a-HfO2 with 6.7 F/nm², reaction Hf(CH3)3* + F* → Hf vacancy + HfF(CH3)3(g) at a top Hf atom (originally bonded to 5 F and 1 O), 1.19 nm² surface cell
functional: RPBE//r2SCAN+rVV10
remark: not checked against measurements; one patch of a glass that a learned potential made; the surface is metastable, as it has a lower form
energy cost of releasing the etch product from the surface into the gas phase: 0.49 eV

a-Al2O3 with 7.2 F/nm², reaction Al(NMe2)3* → Al vacancy + Al(NMe2)3(g) at a top Al atom (originally bonded to 2 O and 2 F), 1.11 nm² surface cell
functional: RPBE//r2SCAN+rVV10
remark: not checked against measurements; a state may be metastable; one patch of a glass that a learned potential made; the surface is metastable, as it has a lower form
energy cost of releasing the etch product from the surface into the gas phase: 0.72 eV

fluorinated wurtzite ZnO(10-10), with 11.9 F per nm², reaction Zn(HCOO)2* → Zn vacancy + Zn(HCOO)2(g) at a top Zn atom (originally bonded to 4 F and 1 O), 1.34 nm² cell
functional: HSE06-D3(BJ)//r2SCAN+rVV10
remark: not checked against measurements; the surface is metastable, as it has a lower form
energy cost of releasing the etch product from the surface into the gas phase: 2.90 eV

fluorinated β-Ga2O3(010) with 11.6 F/nm², reaction Ga(OiPr)2* + F* → Ga vacancy + GaF(OiPr)2(g) at a top Ga atom (originally bonded to 3 F and 2 O), 1.37 nm² surface cell
functional: rev-vdW-DF2//r2SCAN+rVV10
remark: not checked against measurements; a state may be metastable; the surface is metastable, as it has a lower form
energy cost of releasing the etch product from the surface into the gas phase: 4.84 eV